Crystal, Symmetry, Case, Theory, Remark, Result
AgAuCdGeTe4, I-4, -, DFT-HSE06, -, electron band mass 0.04 m_e
MoSi2-type Zr₂Pd, I4/mmm, -, vdW-DF-cx, without LO-TO splitting, maximum zone-center phonon frequency (no LO-TO splitting) 232 cm-1
TiCuAl₂, I-4m2, -, DFT-HSE06, -, compression modulus 115 GPa
Heusler MnCo₂Ge, -, at 5 GPa, HISS, doubtful, V/N 13 Å³ per atom
Y2AsN, P4/mmm, at 5 GPa, DFT-HSE06, -, V/N 19 Å³ per atom
PuCl₃, P6₃/m, -, DFT-HSE06, -, magnetic moment 1.2 μ_B/atom
Sc2SeS, P63/mmc, -, r2SCAN-L, -, average DOS within approximately ±0.2 eV of the Fermi level 0.404 states/eV per atom
Mg₂VN₃, C2/c, -, optB86b-vdW, doubtful: it includes the strain energy of another functional's geometry, ΔHf -1.1 eV/atom
Ta₂NbRu₂Cu, P4mm, -, DFT-PBEsol, -, ρλ product along [001] 40.01 10⁻¹⁶ Ω m²; ν_VRH 0.360; vL (polycrystal) 5.010 km s⁻¹; polycrystalline shear wave velocity 2.341 km s⁻¹; Debye characteristic temperature from elastic data 316.0 K
WNi₄, I4/mmm, on the lattice of WRh4, DFT-r2SCAN, -, magnetic moment 0.6 μ_B/atom
Mg₂SrS₃, P-3m1, -, PET-OMAD-S (machine-learned potential), without LO-TO splitting, maximum zone-center phonon frequency (no LO-TO splitting) 350 cm-1
SrNiSi, P4/nmm, -1% biaxial strain in the (001) plane, DFT-r2SCAN, -, out-of-plane strain normal to (001) 0.980 %
Ba₂FeO₃, Immm, -, DFT-r2SCAN, -, average DOS within approximately ±0.2 eV of the Fermi level 0.111 states/eV per atom; spin polarization around the Fermi energy 60.78 %; largest local spin magnetic moment μ_spin 3.468 μ_B
In2Se5S, P1, -, optB86b-vdW, doubtful, reciprocal of the direction-averaged inverse hole effective mass 0.892 m_e
FrK₃I₄, Cmmm, -, DFT-PBEsol, -, polycrystalline shear wave velocity 1.201 km s⁻¹; Debye characteristic temperature from elastic data 110.5 K
Ti4Ta4CrMo, P-1, -2.4% biaxial strain in the (001) plane, DFT-r2SCAN, -, distance from Ti to its farthest first-shell neighbor 3.365 Å; out-of-plane strain normal to (001) 2.300 %